First-principles data

PET-MAD-S 1.6 (machine-learned potential) predicts that Al3Pt4Zn (space group I4/mmm) has a single-crystal elastic constant C44 of 78.00 GPa, a Poisson's ratio (Voigt–Reuss–Hill average) of 0.343, a polycrystalline P-wave velocity of 4.328 km/s, a transverse sound velocity vt of the polycrystalline aggregate of 2.113 km/s and an elastic-constant Debye temperature TD of 290.6 K.

DFT (PBEsol) predicts that a neutral Bi vacancy (VBi) (site 2 of 2) in AgBi2O6Ru (space group R3) (simulation box of 30 atoms) (remark: doubtful: the moment doesn't fit the electron count, so bands are partly filled on this k-mesh) has a density of electronic states g(E) within roughly 0.4 eV on either side of the Fermi level of 0.433 states/eV per atom, a spin polarization near EF of 18.88 %, a net magnetic moment of the simulation cell (spin only) of 4.994 μ_B and a highest spin magnetic moment among all atomic sites of 1.024 μ_B.

DFT (PBEsol) predicts that a (100)-oriented CaI4Tl2 surface (space group C2/m) (19.6 Å slab) (remark: doubtful: the cells may differ in a second way, such as a distortion that only some of them made, so their differences needn't come from the stated change) has an ionisation energy of 5.86 eV.

SevenNet-l3i5+D3(BJ) (machine-learned potential) predicts that Ag3AuIn4O8 (space group R-3m) has a mean atomic volume of 15.1 A^3/atom.

rVV10 predicts that C-site P (PC) (site 2 of 2) in C7GeSi8 (space group F-43m) (1/28 substitution) (remark: doubtful) has a net magnetic moment of the simulation cell (spin only) of 0.001 μ_B and a highest spin magnetic moment among all atomic sites of 0.000 μ_B.

BEEF-vdW gives a (110)-oriented Ag3Au8Ga2 surface (space group Cmmm) (20.9 Å slab) (remark: doubtful: it includes the strain energy of another functional's geometry) a surface energy σ of 0.66 J m⁻².

r2SCAN meta-GGA predicts that Cl substituting for C in TaMo3C2N2 (space group P-6m2) (1 in 8) has a density of electronic states g(E) within roughly 0.4 eV on either side of the Fermi level of 0.276 states/eV per atom.

HSE06 hybrid DFT gives Fe2Pd8Au (space group C2/m) (remark: doubtful: it includes the strain energy of another functional's geometry) a ΔHf of -0.30 eV atom⁻¹.